Computed values

ThCo2GeC [#63] was studied in r2SCAN, where its worst-axis ρ0λ equals 35.9 ×10⁻¹⁶ Ω m².